With optB88-vdW, we obtain for Ge substituting for Sb (site 3 of 3) in Ga7As2Sb5 (I-4m2) (1 in 10) (remark: doubtful: it includes the strain energy of another functional's geometry) a substitutional energy of 0.5 eV.
Calculations on an Ag_In center in tetragonal In2ZnLaMg (I-4m2, tetragonal) (1 in every 10 substituted) with r2SCAN yield a substitutional energy of 0.5 eV.
Calculations on trigonal Ga4NP2Sb (P3m1, trigonal) with r2SCAN yield an a of 3.805 Å, a c of 12.67 Å, a crystal density of 4.982 g/cm3, a ⟨dNN⟩ of 2.246 Å and a separation of the closest pair of atoms of 1.948 Å.
Calculations on Pt2PdNi6 (P42/mnm) with PET-OMat-S (machine-learned potential) yield a stiffness matrix element C44 of 106.3 GPa, a νH of 0.326, a polycrystalline longitudinal elastic wave velocity vl of 4.979 km s⁻¹, a S-wave velocity of the polycrystalline material of 2.529 km s⁻¹ and a Debye temperature derived from elastic moduli of 363.9 K.
Calculations on a v_Fe^{0} center in tetragonal Ni4Co2FeMn (P4mm, tetragonal) (32-atom supercell) with optPBE-vdW yield a density of states within about 0.4 eV of the Fermi energy of 1.261 states/eV per atom, a spin polarization near EF of -6.54 %, a total spin moment ms of the cell of 38.89 μ_B and a maximum spin magnetic moment on a single atom of 2.870 μ_B.
With HISS, we obtain for the (11-20) surface of MgCd2ZnSe4 (P3m1) (6.3 Å film) a calculated VBM–CBM gap of 3.3 eV.
Calculations on C substituting for O (4-fold site) in GdTaO4 (P2/c) (1 in 16) with PBEsol yield a total spin moment ms of the cell of 28 μ_B and a maximum spin magnetic moment on a single atom of 6.868 μ_B.
Calculations on a v_Pt^{0} center (next to 4 Mg and 5 Sc) in orthorhombic Pt2Sc3Mg (Pmc21, orthorhombic) (vs. pure elements, 24 atoms/cell) with HSE06 (remark: doubtful: it includes the strain energy of another functional's geometry) yield an E_f of 3.3 eV.
Calculations on the (100) surface of Ca2CuFeO3S (P4/nmm) (3.7 Å film) with HSE06 (remark: doubtful: it includes the strain energy of another functional's geometry) yield a surface formation energy of 0.7 J m⁻².
Calculations on an Ag_Mg^{0} center in triclinic Ag3Sc3Mg2 (P-1, triclinic) (32-atom supercell) with r2SCAN yield a density of states within about 0.4 eV of the Fermi energy of 0.745 states/eV per atom.
Calculations on orthorhombic ordered CsAg2Br0.5Cl2.5 (Amm2, orthorhombic) with PBEsol yield a CBM effective mass of 0.41 m0.
Calculations on the tetragonal RuCr4(100) surface (I4/m, tetragonal) (slab thickness = 12.8 Å) with PBEsol yield a density of states within about 0.2 eV of the Fermi energy of 1.115 states/eV per atom.